{"formula": "ordered Sn1.5Ge0.5C", "sg": "P63mc", "case": "under biaxial strain of +3% in the (11-20) plane", "xc": "PBEsol", "out-of-plane strain normal to (11-20) [%]": -2.090}
{"formula": "hafnium tin nitride (Hf3Sn3N8)", "sg": "R-3m", "case": "under biaxial strain of -1% in the (11-20) plane", "xc": "PBEsol", "out-of-plane strain normal to (11-20) [%]": 0.700}
{"formula": "cobalt nickel silicide (Co2NiSi6)", "sg": "P-3m1", "case": "under biaxial strain of -1.2% in the (11-20) plane", "xc": "PBE", "out-of-plane strain normal to (11-20) [%]": 0.952}
{"formula": "InGa2Sb2As", "sg": "P3m1", "case": "+0.5% biaxial strain in the (11-20) plane", "xc": "PBEsol", "out-of-plane strain normal to (11-20) [%]": -0.376}
{"formula": "AlB3N4", "sg": "P3m1", "case": "under biaxial strain of +1% in the (11-20) plane", "xc": "PBE", "out-of-plane strain normal to (11-20) [%]": -0.348}
{"formula": "RuPt intermetallic", "sg": "P-6m2", "case": "under biaxial strain of +1.5% in the (11-20) plane", "xc": "r2SCAN", "out-of-plane strain normal to (11-20) [%]": -1.377}
{"formula": "hexagonal Li3P", "case": "under biaxial strain of +0.5% in the (11-20) plane", "xc": "PBE", "out-of-plane strain normal to (11-20) [%]": -0.143}
{"formula": "wurtzite AlN", "sg": "P63mc", "case": "-1.5% biaxial strain in the (11-20) plane", "xc": "PBE", "out-of-plane strain normal to (11-20) [%]": 0.990}
{"formula": "hcp Au", "sg": "P63/mmc", "case": "under biaxial strain of +1% in the (11-20) plane", "xc": "PBE", "out-of-plane strain normal to (11-20) [%]": -2.043}
{"formula": "ordered Si0.5Sn0.5", "sg": "P3m1", "case": "under biaxial strain of +2% in the (11-20) plane", "xc": "PBEsol", "out-of-plane strain normal to (11-20) [%]": -1.408}
{"formula": "ordered In0.2Ga0.8As0.2Sb0.8", "sg": "R3m", "case": "under biaxial strain of -0.5% in the (11-20) plane", "xc": "PBE", "out-of-plane strain normal to (11-20) [%]": 0.309}
{"formula": "ordered Ga0.5Al0.5Sb0.75As0.25", "sg": "R3m", "case": "under biaxial strain of -0.5% in the (11-20) plane", "xc": "PBE", "out-of-plane strain normal to (11-20) [%]": 0.297}
{"formula": "TiCoGe", "sg": "P-62m", "case": "+2.4% biaxial strain in the (11-20) plane", "xc": "PBE", "remark": "doubtful", "out-of-plane strain normal to (11-20) [%]": -2.094}
{"formula": "wurtzite GaN", "sg": "P63mc", "case": "under biaxial strain of +2.4% in the (11-20) plane", "xc": "PBE", "out-of-plane strain normal to (11-20) [%]": -1.229}
{"formula": "TiAl intermetallic", "sg": "P-6m2", "case": "under biaxial strain of -0.8% in the (11-20) plane", "xc": "PBE", "out-of-plane strain normal to (11-20) [%]": 1.228}
{"formula": "hexagonal YPdAl", "sg": "P-62m", "case": "under biaxial strain of -1% in the (11-20) plane", "xc": "PBE", "out-of-plane strain normal to (11-20) [%]": 1.176}
{"formula": "yttrium lutetium oxide (YLuO3)", "sg": "R32", "case": "under biaxial strain of -2% in the (11-20) plane", "xc": "PBE", "out-of-plane strain normal to (11-20) [%]": 1.632}
{"formula": "HfSiC2", "sg": "P3m1", "case": "-1.5% biaxial strain in the (11-20) plane", "xc": "PBE", "out-of-plane strain normal to (11-20) [%]": 1.144}
{"formula": "rhombohedral Al4C3", "sg": "R-3m", "case": "+4.5% biaxial strain in the (11-20) plane", "xc": "PBEsol", "out-of-plane strain normal to (11-20) [%]": -2.007}
{"formula": "HfRuP", "sg": "P-62m", "case": "-1% biaxial strain in the (11-20) plane", "xc": "PBEsol", "out-of-plane strain normal to (11-20) [%]": 0.905}
{"formula": "Pt2Cu3 intermetallic", "sg": "R-3m", "case": "under biaxial strain of +1% in the (11-20) plane", "xc": "PBE", "remark": "doubtful", "out-of-plane strain normal to (11-20) [%]": -0.689}
{"formula": "Zn3SSeTe", "sg": "P3m1", "case": "under biaxial strain of -1.5% in the (11-20) plane", "xc": "PBE", "out-of-plane strain normal to (11-20) [%]": 1.258}
{"formula": "2H-Si0.5Ge0.5", "case": "under biaxial strain of -1.2% in the (11-20) plane", "xc": "PBEsol", "out-of-plane strain normal to (11-20) [%]": 0.600}
{"formula": "delta2-MoN", "case": "under biaxial strain of +2.25% in the (11-20) plane", "xc": "r2SCAN", "out-of-plane strain normal to (11-20) [%]": -1.567}
{"formula": "GaAl5N6", "sg": "P31m", "case": "-2% biaxial strain in the (11-20) plane", "xc": "PBE", "out-of-plane strain normal to (11-20) [%]": 1.248}
{"formula": "cobalt zirconium silicide (Co2ZrSi6)", "sg": "P-3m1", "case": "under biaxial strain of -2% in the (11-20) plane", "xc": "PBE", "out-of-plane strain normal to (11-20) [%]": 1.840}
{"formula": "ordered Cd0.25Hg0.25Zn0.5Se", "sg": "P3m1", "case": "under biaxial strain of -1% in the (11-20) plane", "xc": "PBE", "out-of-plane strain normal to (11-20) [%]": 0.997}
{"formula": "magnesium cadmium zinc oxide (Mg2CdZn3O6)", "sg": "P3m1", "case": "under biaxial strain of -2.4% in the (11-20) plane", "xc": "PBEsol", "out-of-plane strain normal to (11-20) [%]": 2.171}
{"formula": "α-quartz SiO2", "case": "under biaxial strain of -1.5% in the (11-20) plane", "xc": "PBEsol", "out-of-plane strain normal to (11-20) [%]": 0.351}
{"formula": "Al3PAs2", "sg": "P3m1", "case": "+1% biaxial strain in the (11-20) plane", "xc": "PBE", "out-of-plane strain normal to (11-20) [%]": -0.561}
{"formula": "ordered In0.25Ga0.25Al0.5N", "sg": "P3m1", "case": "under biaxial strain of +2% in the (11-20) plane", "xc": "PBEsol", "out-of-plane strain normal to (11-20) [%]": -1.262}
{"formula": "europium cadmium zinc phosphide (EuCdZnP2)", "sg": "P3m1", "case": "under biaxial strain of -3% in the (11-20) plane", "xc": "PBEsol", "out-of-plane strain normal to (11-20) [%]": 2.301}